Compound & Symmetry & Case & Theory & Remark & Result \\
\hline
CuGaMg$_{4}$ & No. 97 & substitutional Ag impurity at the Mg site ($\mathrm{Ag_{Mg}}$), 1-in-16 replacement & GGA-PBEsol & doubtful & energy of substitution -0.01 eV \\
AgAuS & No. 11 & neutral vacant S site ($\mathrm{Va_{S}}$), 36 atoms per supercell & B1WC & - & calculated width of the largest electronic gap close to E$_{F}$ 1.578 eV; calculated E$_{gap}$ (HOMO-LUMO) 1.578 eV \\
In3AlSb4 & P3m1 & (11-20) surface, 6.8 Å film & GGA-PBEsol & - & surface energy 0.43 J/m² \\
Fe$_{9}$TiVW & No. 160 & - & GGA-PBEsol & - & calculated band gap 0.00 eV \\
AgBiZn & No. 12 & neutral Zn-on-Bi antisite ($\mathrm{Zn_{Bi}}$), 24 atoms per supercell & HSE & - & electronic DOS in a window of about ±0.4 eV centered on the Fermi energy 0.227 states/eV per atom \\
N$_{3}$Sc$_{2}$Zr$_{2}$ & - & slab cut parallel to the (001) plane, film thickness ~11 Å, plane indexed on the ordered lattice, Hf replacing the outermost Zr atoms & DFT-LDA & - & workfunction 3.82 eV \\
Mg$_{4}$AuCu & No. 97 & - & HSE12 & - & electronic DOS in a window of about ±0.4 eV centered on the Fermi energy 0.293 states/eV per atom \\
Ag$_{6}$Ga$_{8}$In & No. 148 & neutral In-on-Ga antisite ($\mathrm{In_{Ga}}$) (10-fold site), vs. pure elements, 30 atoms/cell & r2SCAN+rVV10 & doubtful: it includes the strain energy of another functional's geometry & defect formation enthalpy ΔH$_{f}$ 0.08 eV \\